First-principles data

Co2AlSi2 (P-3m1), Cd substituting for Al, 1 in 9 by optB88-vdW (remark: doubtful: it includes the strain energy of another functional's geometry) => substitution energy E_sub 2.5 eV
BaGa4O7 (C2/c), N substituting for O (site 3 of 4), site fraction 1/14 by hybrid DFT (HSE06) (remark: doubtful: it includes the strain energy of another functional's geometry) => substitution energy E_sub 4.9 eV
Ag3Te2 (P2), In substituting for Ag (10-fold site), site fraction 1/18 by DFT (r2SCAN) => substitution energy E_sub -0.7 eV
La2Cu4ZnSi3 (C222), As substituting for Si (4-fold site), 1 in 9 by MACE-MPA-0 (machine-learned potential) => substitution energy E_sub -0.5 eV
MgSn5Te6 (C2/m), Ga substituting for Sn (site 2 of 3), 1 in 15 by DFT-PBEsol (remark: doubtful) => substitution energy E_sub 0.4 eV
CdZn3S4 (P-4m2), In substituting for Zn (site 1 of 2), site fraction 1/12 by DFT (r2SCAN) => substitution energy E_sub 1.8 eV
Ba2Mg4Sn3Sb (P-4m2), Ge substituting for Sb, site fraction 1/4 by DFT (r2SCAN) => substitution energy E_sub 0.6 eV
Ga6P5As (P31m), Ge substituting for P (site 1 of 2), 1 in 15 by DFT (LDA) (remark: doubtful: it includes the strain energy of another functional's geometry) => substitution energy E_sub 1.5 eV
LaLuCu2O2Se2 (P4mm), Cl substituting for O, 1 in 8 by hybrid DFT (HSE06) (remark: doubtful: it includes the strain energy of another functional's geometry) => substitution energy E_sub 5.3 eV
Sr2Hf3S8 (C2/m), O substituting for S (site 2 of 3), site fraction 1/16 by DFT (r2SCAN) => substitution energy E_sub -2.3 eV
Hf2VC3 (P-3m1), N substituting for C (next to 3 Hf and 3 V), 1 in 12 by SevenNet-0 (machine-learned potential) => substitution energy E_sub -1.8 eV
La2NiCuGe2 (P-6m2), Lu substituting for La, site fraction 1/8 by PET-MAD-S 1.6 (machine-learned potential) => substitution energy E_sub 0.4 eV
TiSn2S2Se4 (Cm), P substituting for Se (site 1 of 4), 1 in 12 by r2SCAN-L (remark: doubtful: it includes the strain energy of another functional's geometry) => substitution energy E_sub 1.8 eV
Al5As4Sb (Cm), Ge substituting for As (site 2 of 2), site fraction 1/12 by hybrid DFT (HSE06) (remark: doubtful: it includes the strain energy of another functional's geometry) => substitution energy E_sub 2.3 eV
Mg9Si5 (P63/m), Zn substituting for Si (site 2 of 3), site fraction 1/10 by SevenNet-l3i5 (machine-learned potential) => substitution energy E_sub 0.1 eV
Co4Pd3Ni3 (Cm), Fe substituting for Ni (next to 5 Co, 4 Ni and 3 Pd), site fraction 1/9 by PET-OMat-S (machine-learned potential) => substitution energy E_sub -0.2 eV